Simulation summary

- Ca1 O8 Ti2 W1 (C2/m, No. 12), (110) surface, thickness t = 14.1 Å: MACE-MPA-0 (machine-learned potential) specific surface energy 0.9 J m-2
- Ti3Cu4Al2 (P-3m1), (11-20) surface, 4.2 Å film: HSE06 (remark: doubtful: it includes the strain energy of another functional's geometry) specific surface energy 1.7 J m-2
- Ag1 S2 Ta1 (P63/mmc, No. 194), (10-10) surface, thickness t = 14.2 Å: PBEsol specific surface energy 1.1 J m-2
- O2 Sn1 (Fd-3m, No. 227), (001) surface, thickness t = 4.5 Å: PET-OMAD-S (machine-learned potential) specific surface energy 0.9 J m-2